First-principles data

crystal  symmetry  case  observed  functional  result
trigonal Ba1 F6 Na1 V1  P312  (0001)-plane biaxial strain: -1%  -  DFT (LDA)  volume per atom 15.0 A^3/atom
trigonal C1 Si1  P3m1  ε = +2% along [1-100], all other strain components zero  unstrained C1 Si1 (α, P63mc): electron mass 0.6 m_e (averaged effective mass)  DFT-r2SCAN  CBM effective mass 0.35 m₀
tetragonal Cs3 Rb1 S2  P-4m2  -  -  DFT (LDA)  elastic constant C33 33.62 GPa; elastic constant C44 3.50 GPa; VRH Poisson's ratio 0.379; longitudinal sound speed in the polycrystalline material 2.711 km/s; polycrystalline transverse sound velocity 1.197 km/s; Debye temperature Θ_D from the average sound velocity 118.1 K
La3Mg4Y  P4/mmm  -  -  WC  formation energy per atom -0.09 eV per atom